r2SCAN+D3(BJ)-ATM gives C9H4Cl3IO in P-1, no. 2 (pressure: 1.5 GPa) a computed smallest direct gap of 3.551 eV.
rev-vdW-DF2 gives VPtS2Se2 in Pm, no. 6 (cell parameters taken from TaPtS2Se2) a magnetic moment of 0.16 μB per atom.
PBEsol gives cotunnite HfO2 in Pnma, no. 62 ((001) plane strained biaxially by -1.5%) a computed smallest direct gap of 3.203 eV. Experimentally, unstrained HfO2 (phase not stated) has a smallest direct gap of 5.9 eV.
DD-RSH-CAM predicts that C2H2N4O12 in P2_1/c, no. 14 ((010) plane strained biaxially by +1.2%) has a computed smallest direct gap of 9.505 eV.
HSE06 gives Ge2Mg2S3Te in Cm a computed band gap of 1.19 eV.
r2SCAN+rVV10 gives CaAg2Si2 in I4/mmm (+1.2% biaxial strain in the (100) plane) a computed band gap of 0.00 eV.
BEEF-vdW predicts that FePd4In5 in P4/mmm has a density of states within about 0.2 eV of the Fermi level of 0.526 states/eV per atom, a spin polarisation near the Fermi level of -33.43 % and a largest spin moment on one atom of 2.448 μB.
PBEsol predicts that Li2Ba7Cd2P12O40 in P-1, no. 2 has a shear modulus (Hill average) of 23.14 GPa, a Young's modulus (Hill average) of 57.99 GPa, a Poisson's ratio (Hill average) of 0.253, a longitudinal speed of sound in a polycrystal of 4.129 km/s and a transverse speed of sound in a polycrystal of 2.374 km/s.
PBEsol gives Fe2Pd8Pt in C2/m a magnetic moment of 0.83 μB per atom.
PBEsol+DMFT gives Nb2Au in I4/mcm a largest lasting moment of a d shell in the paramagnet of 0.125 μB, a largest instantaneous moment of a d shell of 1.772 μB and a mass enhancement of the quasiparticles of 1.134.
HSE06 predicts that Mg2MnPN4 in Fmm2, no. 42 has a computed band gap of 1.15 eV.
HSE06 gives IrN2 in P21/c a volume of 9.1 Å³ per atom.